optB88-vdW gives a (010) slab of SrCa₂Te₃ (Immm) (9.6 Å thick film) (remark: doubtful: it includes the strain energy of another functional's geometry) an E_surf of 0.44 J/m2.

DFT-HSE06 gives a (100) slab of Fe₃PdNi₆ (P2₁/m) (12.6 Å thick film) (remark: doubtful: it includes the strain energy of another functional's geometry) an E_surf of 1.81 J/m2.

DFT-PBEsol predicts that a (110) slab of TiTaW₂ (F-43m) (4.5 Å thick film) has an E_surf of 2.78 J/m2.

DFT-PBEsol gives the (110) surface of LaZrPd2 (P4/mmm) (4.7 Å film) an E_surf of 1.11 J/m2.

HISS gives the (010) surface of AgOF (C2/m) (4.8 Å film) (remark: doubtful: it includes the strain energy of another functional's geometry) an E_surf of 0.24 J/m2.

WC gives a (11-20) slab of ordered YTe₀.₅S₀.₅ (R3m) (4.0 Å thick film) (remark: doubtful: it includes the strain energy of another functional's geometry) an E_surf of 0.91 J/m2.

MACE-MPA-0+D3(BJ) (machine-learned potential) gives a (10-10) slab of MgCd₃Zn₂S₆ (P31m) (12.0 Å thick film) an E_surf of 0.49 J/m2.

HISS+SOC gives a (110) slab of TaRu₃Al₂ (P4/mmm) (6.5 Å thick film) (remark: doubtful: it includes the strain energy of another functional's geometry) an E_surf of 2.99 J/m2.

r²SCAN-L predicts that a (111) slab of ceria (CeO₂) (6.2 Å thick film) (remark: doubtful: it includes the strain energy of another functional's geometry) has an E_surf of 0.78 J/m2. When CeO2 (Fm-3m) is measured, the mean surface energy is 1.16 J/m² (surface enthalpy, anhydrous surface, averaged over facets, calorimetry on nanoparticles).

r²SCAN+rVV10 predicts that a (001) slab of ScTiNi (Pnma) (11.0 Å thick film) has an E_surf of 2.11 J/m2.

DFT-HSE06 gives a (100) slab of Mg₂LaPt₂ (I4/mmm) (4.1 Å thick film) (remark: doubtful: it includes the strain energy of another functional's geometry) an E_surf of 1.08 J/m2.

rigid-ion Morse (force field) gives a (0001) slab of nickel stannate (R-3) (9.2 Å thick film) an E_surf of 2.68 J/m2.

DFT (LDA) predicts that a (11-20) slab of Sc₂Pd₃Sn₂ (R3m) (11.3 Å thick film) (remark: doubtful: it includes the strain energy of another functional's geometry) has an E_surf of 1.53 J/m2.

DFT (LDA) predicts that the (11-20) surface of Al2AsSb (P3m1) (8.3 Å film) (remark: doubtful: it includes the strain energy of another functional's geometry) has an E_surf of 0.64 J/m2.

DFT-r2SCAN predicts that a (100) slab of V₂GeO₆ (C2/m) (20.6 Å thick film) has an E_surf of 0.49 J/m2.

DFT-PBEsol gives a (110) slab of cesium hexabromotungstate(IV) (Fm-3m) (11.2 Å thick film) an E_surf of 0.11 J/m2.

DFT-r2SCAN gives a (110) slab of pyrite palladium pernitride (3.4 Å thick film) (remark: doubtful: a label or description may not fit the structure that was computed) an E_surf of 0.01 J/m2.

DFT-PBEsol gives a (110) slab of Y₄RuPt₃ (P4/mmm) (7.3 Å thick film) an E_surf of 1.38 J/m2.

r²SCAN+D3(BJ)+SOC predicts that the (100) surface of BaCaSb (P4/nmm) (12.3 Å film) has an E_surf of 0.55 J/m2.

DFT-r2SCAN predicts that a (11-20) slab of Co₃NiCu₂ (P-6m2) (7.4 Å thick film) has an E_surf of 2.25 J/m2.

DFT (LDA) predicts that a (110) slab of Ba₂Sn₃O₈ (C2/m) (17.1 Å thick film) (remark: doubtful: it includes the strain energy of another functional's geometry) has an E_surf of 0.96 J/m2.

AM05 predicts that a (110) slab of ordered InTe₀.₅S₀.₅ (Pmn2₁) (6.3 Å thick film) (remark: doubtful: it includes the strain energy of another functional's geometry) has an E_surf of 0.08 J/m2.

DFT-PBEsol predicts that a (100) slab of SrAu₂SnS₄ (I222) (16.2 Å thick film) has an E_surf of 0.47 J/m2.

PET-MAD-S 1.6 (machine-learned potential) predicts that a (10-11) slab of Cu₃Al₂ (R-3m) (7.0 Å thick film) has an E_surf of 1.44 J/m2.